- K2NiCl4 (I4/mmm), (001) surface, 15.0 Å film: HSE06 ionization potential (IP) 6.42 eV
- PbVO3Cl (Pnma), (001) surface plane, 7.1 Å slab: r²SCAN ionization potential (IP) 7.67 eV
- ZnO (I4/m), (110) surface plane, 17.4 Å slab: HSE06 ionization potential (IP) 6.74 eV; vs observed: ZnO (P63mc): ionisation energy 7.82 eV (photothreshold)
- Li2O (P42/mnm), (100) surface plane, 10.7 Å slab: HISS ionization potential (IP) 4.63 eV
- RbK2P (Fm-3m), (110) surface, 16.8 Å film: MS1 ionization potential (IP) 2.36 eV
- CaZnOS (P63mc), (11-20) surface plane, 3.7 Å slab: HSEsol ionization potential (IP) 6.33 eV
- β-KBH4, (100) surface plane, 7.0 Å slab: HISS ionization potential (IP) 7.77 eV
- Sr2GeNAs (P21/m), (010) surface plane, 7.9 Å slab: PBEsol ionization potential (IP) 2.99 eV
- Ca2Cu2PAs (P-6m2), (11-20) surface plane, 4.1 Å slab: optB86b-vdW ionization potential (IP) 4.01 eV
- Rb2LiCrI6 (P-3m1), (10-10) surface plane, 13.6 Å slab: HSE06 ionization potential (IP) 5.89 eV
- Hf2PtSe4Te2, two-dimensional structure: PBEsol (remark: doubtful) ionization potential (IP) 4.62 eV
- InGa4Sb5 (Imm2), (100) surface, 4.4 Å film: HLE16 ionization potential (IP) 6.08 eV
- YBiV2O8 (I-4m2), (100) surface, 7.2 Å film: PBEsol ionization potential (IP) 7.23 eV
- orthorhombic PbCl2, (001) surface plane, 10.0 Å slab: PBEsol ionization potential (IP) 7.07 eV
- Ga2PAs, (010) film, about 14 Å thick ({11-20} on the underlying hexagonal axes), with Sb for the outermost As: r²SCAN ionization potential (IP) 4.96 eV
- TiCrCl6, two-dimensional structure: HSEsol ionization potential (IP) 6.82 eV
- CdHg2S3 (Cmc21), (100) surface plane, 12.4 Å slab: PBEsol ionization potential (IP) 5.71 eV
- Mg2Cd3Te5 (R3m), (11-20) surface plane, 4.6 Å slab: HSE06 ionization potential (IP) 6.13 eV
- Sn2O3, two-dimensional structure: r2SCAN+D3(BJ)-ATM ionization potential (IP) 5.62 eV
- AlSiTe (R-3m), two-dimensional structure, layer count 2: HSE06 ionization potential (IP) 5.06 eV
- Li4CaSb2 (R-3m), (10-11) surface plane, 7.9 Å slab: PBEsol ionization potential (IP) 2.46 eV
- Cs2CuAuCl6 (I4/mmm), (100) surface, 7.1 Å film: PBEsol ionization potential (IP) 6.10 eV
- NaLiZnSe2 (C2/m), (110) surface plane, 7.6 Å slab: PBEsol ionization potential (IP) 5.27 eV
- B3P2As (P3m1), (11-20) surface plane, 9.8 Å slab: PBEsol ionization potential (IP) 5.40 eV
- Sn2PtSe6 (P-31m), sheet, 1 layer: rVV10 ionization potential (IP) 6.14 eV
- SrMg2As2 (P-3m1), (11-20) surface plane, 4.4 Å slab: LDA ionization potential (IP) 4.54 eV
- YWN3 (C2/c), (001) surface plane, 11.6 Å slab: PBEsol ionization potential (IP) 5.66 eV
- CoTeI (P21/m), two-dimensional structure, layer count 2: r2SCAN+rVV10 ionization potential (IP) 5.10 eV
- CaBi2O4 (C2/m), (010) surface plane, 8.8 Å slab: SOGGA ionization potential (IP) 4.84 eV
- BaCaHgBi2 (Cmc21), (010) surface plane, 9.3 Å slab: PBEsol ionization potential (IP) 2.25 eV
- CuGaOS (P21/c), (001) surface plane, 5.9 Å slab: PBEsol ionization potential (IP) 5.90 eV
- SnZnSe2 (P63mc), sheet, 2 layers: r2SCAN+D3(BJ) (remark: doubtful) ionization potential (IP) 6.45 eV